Simulation summary

orthorhombic PdPtP in Pnma; r2SCAN meta-GGA; states at the Fermi level: 0.34 per eV per atom
YMg15 in P-6m2; r2SCAN meta-GGA; states at the Fermi level: 0.44 per eV per atom
monoclinic Y4SiTeS2 in P2/m; r2SCAN meta-GGA; states at the Fermi level: 0.32 per eV per atom
CrSnS3 in P21/m; r2SCAN+rVV10; states at the Fermi level: 0.073 per eV per atom
rock-salt NdTe; r2SCAN+rVV10; states at the Fermi level: 0.55 per eV per atom
tetragonal TiCrAl6 in P4/mmm; r2SCAN meta-GGA; states at the Fermi level: 0.30 per eV per atom
triclinic Ca3Cm2Sb3O14 in P-1; r2SCAN meta-GGA; states at the Fermi level: 0.049 per eV per atom
monoclinic Ca2Ag2Sn in C2/c; r2SCAN meta-GGA; states at the Fermi level: 0.24 per eV per atom
VWP2 in Pmc21; r2SCAN meta-GGA; states at the Fermi level: 0.49 per eV per atom
MnPt5Ga in P4/mmm; r2SCAN meta-GGA; states at the Fermi level: 0.69 per eV per atom
La2Rh3PdSi4 in P-4m2; r2SCAN meta-GGA; states at the Fermi level: 0.72 per eV per atom
tetragonal Sr2MgGa4Sn3 in P-4m2; r2SCAN meta-GGA; states at the Fermi level: 0.31 per eV per atom
hexagonal Mg3Ir2PtIn3 in P-62m; r2SCAN meta-GGA; states at the Fermi level: 0.42 per eV per atom
cubic BaAu in Pm-3m; r2SCAN meta-GGA; states at the Fermi level: 0.81 per eV per atom
cubic PdPtAgBi in F-43m; r2SCAN meta-GGA; states at the Fermi level: 0.43 per eV per atom
tetragonal Hf2VZn in P4/mmm; r2SCAN meta-GGA; states at the Fermi level: 0.36 per eV per atom